Computed values

Compound  Space group  Functional  ρ_calc [g/cm³]  Energy above the convex hull of competing phases [meV/atom]  Energy of cohesion [eV/atom]
NbSnBaN3  C2, no. 5  r2SCAN meta-GGA  5.64  1  5.23
CaAs2Se4  P21/c, no. 14  r2SCAN meta-GGA  4.03  78  3.25